With ωB97M-V/SMD//B3LYP-D4 with 12 explicit outer waters, we obtain for the protolytic equilibrium [MoO2Cl2(H2O)2] ⇌ [MoO2Cl2(OH)(H2O)]⁻ + H⁺ in aqueous medium (remark: this method missed its lab check; the method's mean absolute error on like measurements is 1.6 log units) an acid dissociation exponent at 25 °C of 1.7 and a standard Gibbs free energy change for the reaction at 25 °C of 9.5 kJ mol⁻¹. Calculations on the formation of neutral [Au(OH)(H2O)] and H⁺ from the [Au(H2O)2]⁺ cation in water with DLPNO-CCSD(T)/CBS//B3LYP-D4 plus ωB97M-V/SMD solvation with no outer waters and a literature proton hydration energy (remark: the same calculation in ωB97M-V/SMD missed its lab check; the method's mean absolute error on like measurements is 4.4 log units) yield an acid dissociation exponent at 25 °C of 1.5. With ωB97M-V/SMD//B3LYP-D4 with 12 explicit outer waters plus a DLPNO-CCSD(T) correction found without them, we obtain for the acid dissociation [Pt(NH3)(H2O)3]²⁺ ⇌ [Pt(NH3)(OH)(H2O)2]⁺ + H⁺ in water (remark: the same calculation in ωB97M-V/SMD missed its lab check; the method's mean absolute error on like measurements is 1.9 log units) an acid dissociation exponent at 25 °C of 2.4. Calculations on the reaction [Ga(C3H4N2)(H2O)5]³⁺ ⇌ [Ga(C3H4N2)(OH)(H2O)4]²⁺ + H⁺ in aqueous solution (ligand, in any protonation state: pyrazole) with r²SCAN-D4/SMD//B3LYP-D4 with no outer waters and a literature proton hydration energy (remark: the same calculation in ωB97M-V/SMD missed its lab check; the method's mean absolute error on like measurements is 4.0 log units) yield an acid dissociation exponent at 25 °C of -3.2. With ωB97M-V/SMD//B3LYP-D4 with no outer waters and a literature proton hydration energy, we obtain for aqueous-phase dissociation according to [Ag(C3H4N2)(H2O)3]⁺ ⇄ H⁺ + [Ag(C3H4N2)(OH)] + 2 H2O (ligand, in any protonation state: pyrazole) (remark: this method missed its lab check; the method's mean absolute error on like measurements is 4.1 log units) an acid dissociation exponent at 25 °C of 7.4 and a standard Gibbs free energy change for the reaction at 25 °C of 42.3 kJ mol⁻¹. Calculations on the reaction [TiO(OH)3]⁻ + H2O ⇌ [TiO(OH)4]²⁻ + H⁺ in aqueous solution with DLPNO-CCSD(T)/CBS//B3LYP-D4 plus ωB97M-V/SMD solvation with no outer waters and a literature proton hydration energy (remark: the same calculation in ωB97M-V/SMD missed its lab check; the method's mean absolute error on like measurements is 4.4 log units) yield an acid dissociation exponent at 25 °C of 20.4. With r²SCAN-D4/SMD//B3LYP-D4 with no outer waters and a literature proton hydration energy, we obtain for H⁺ dissociation from aqueous [VOF4(H2O)]⁻ to form [VOF4(OH)]²⁻ (remark: the same calculation in ωB97M-V/SMD missed its lab check; the method's mean absolute error on like measurements is 4.0 log units) an acid dissociation exponent at 25 °C of 13.4. With LC-ωPBE-D3(BJ)/SMD//B3LYP-D4 with no outer waters and a literature proton hydration energy, we obtain for the acid dissociation [TiF(OH)(H2O)4]²⁺ ⇌ [TiOF(H2O)4]⁺ + H⁺ in water (remark: the same calculation in ωB97M-V/SMD missed its lab check; the method's mean absolute error on like measurements is 4.1 log units) an acid dissociation exponent at 25 °C of -7.0. Calculations on the acid dissociation [NbO(OH)(H2O)4]²⁺ ⇌ [NbO(OH)2(H2O)3]⁺ + H⁺ in water with PBE0-D3(BJ)/SMD//B3LYP-D4 with 12 explicit outer waters (remark: the same calculation in ωB97M-V/SMD missed its lab check; the method's mean absolute error on like measurements is 2.2 log units) yield an acid dissociation exponent at 25 °C of -1.3. Calculations on the aqueous equilibrium H2P2O7²⁻ ⇌ HP2O7³⁻ + H⁺ (ligand, in any protonation state: pyrophosphate) with r²SCAN-D4/SMD//B3LYP-D4 with 12 explicit outer waters (remark: the method's mean absolute error on like measurements is 2.0 log units) yield an acid dissociation exponent at 25 °C of 5.1. With PBE0-D3(BJ)/SMD//B3LYP-D4 with 12 explicit outer waters, we obtain for the aqueous equilibrium [Sc(NH3)(H2O)7]³⁺ ⇌ [Sc(NH3)(OH)(H2O)4]²⁺ + 2 H2O + H⁺ (remark: the same calculation in ωB97M-V/SMD missed its lab check; the method's mean absolute error on like measurements is 2.2 log units) an acid dissociation exponent at 25 °C of -3.5. With PBE0-D3(BJ)/SMD//B3LYP-D4 with no outer waters and a literature proton hydration energy, we obtain for the deprotonation of [Sb(H2PO4)(OH)2(H2O)2] in water to give [Sb(HPO4)(OH)2(H2O)]⁻, H2O and H⁺ (ligand, in any protonation state: phosphate) (remark: the same calculation in ωB97M-V/SMD missed its lab check; the method's mean absolute error on like measurements is 4.1 log units) an acid dissociation exponent at 25 °C of 4.9.